We ran optB88-vdW//r2SCAN+rVV10 on RuO4 adsorbed on a full inhibitor layer of octylphosphonic acid (bound by OctPO3H2 + OH* → PC8H18O3* + H2O; 0.7 per nm²) on methylated amorphous SiO2 as a model for SiOCH, with 2.8 Si–CH3 nm⁻² and 1.4 OH nm⁻² (A = 1.45 nm² per cell) (remark: not checked against measurements; one patch of a glass that a learned potential made; the slab may have a lower form) and found that its energy change on adsorption of the intact molecule (negative if bound) is -0.49 eV.